Calculations on the (110) surface of Ca5Au3 (space group I4/mcm) (ending in half a plane of Au over Ca4Au2) with r2SCAN yield a workfunction of 3.17 eV.
With r2SCAN, we obtain for B₄Fe₂Mo (112) (space group Immm) (top layer B, then FeB) a workfunction of 4.81 eV.
Calculations on Cu₂S₃Sn (001) (space group Cc) (top layer 2 Cu, then Sn) with r2SCAN yield a workfunction of 4.46 eV.
Calculations on MnO₁₆P₄V₃ (010) (space group Pm) (top layer 2 O, then V₂P₂O₄) with r2SCAN yield a workfunction of 6.29 eV.
Calculations on A15 AlNb₃ (100) (space group Pm-3n) (top layer a half-occupied layer of Nb, then Nb₂Al) with r2SCAN yield a workfunction of 3.83 eV.
With r2SCAN, we obtain for Cu₃MnS₄ (101) (space group I-42m) (top layer Cu, then S, Cu, S and Mn) a workfunction of 5.72 eV.
With r2SCAN, we obtain for CInNb₂ MAX phase (10-11) (top layer Nb, then C) a workfunction of 3.55 eV.
Calculations on AuGaLa (101) (space group Imm2) (top layer 2 Au, then 2 Ga) with r2SCAN yield a workfunction of 4.26 eV.
Calculations on As₂Ba₂MnO₂Zn₂ (103) (space group I4/mmm) (top layer MnO, then Ba) with r2SCAN yield a workfunction of 2.30 eV.
With r2SCAN, we obtain for Co₂Ni (100) (space group Cmcm) (top layer Ni, then Co) a workfunction of 4.46 eV.
With r2SCAN, we obtain for MgNb₂S₄ (100) (space group Pnnm) (top layer 2 S, then MgNb₂) a workfunction of 4.83 eV.
With r2SCAN, we obtain for the (100) surface of GeSi3 (space group P-4m2) (ending in GeSi over 2 Si) a workfunction of 5.09 eV.
Calculations on CGaTaTi (0001) (space group P6₃mc) (top layer Ga, then Ta) with r2SCAN yield a workfunction of 4.25 eV.
Calculations on the (0001) surface of Zr6PtSb2 (space group P-62m) (ending in Zr3Sb2 over Zr3Pt) with r2SCAN yield a workfunction of 3.68 eV.
Calculations on the (100) surface of Sr3CaFe4O12 (space group Amm2) (ending in Fe2O3 over O) with r2SCAN yield a workfunction of 5.89 eV.
Calculations on N₅Zr₄ (201) (space group C2/m) (top layer N, then ZrN) with r2SCAN yield a workfunction of 3.17 eV.